Computed values

Calculations on a Cu–Ge defect pair (Cu_i–Ge_Si) in quartz (SiO2) in No. 154 (ground-state configuration in each charge state) with DFT-HSE06 (remark: not checked against measurements) yield a shift of the defect formation energy on -1.5% hydrostatic volume change, q = +1, Fermi level pinned at the valence band maximum of 36 meV, a shift of the defect formation energy on +1.5% hydrostatic volume change, q = +1, Fermi level pinned at the valence band maximum of -29 meV, a formation energy at -2% (001) biaxial strain relative to the unstrained crystal, charge state +1, Fermi level at the valence band maximum of 114 meV, a formation energy at +2% (001) biaxial strain relative to the unstrained crystal, charge state +1, Fermi level at the valence band maximum of -78 meV, a change in defect formation energy at -1% strain under uniaxial stress along [100] for charge state +1, most favorable orientation, Fermi level at the VBM of 18 meV and a change in defect formation energy at +1% strain under uniaxial stress along [100] for charge state +1, most favorable orientation, Fermi level at the VBM of -26 meV.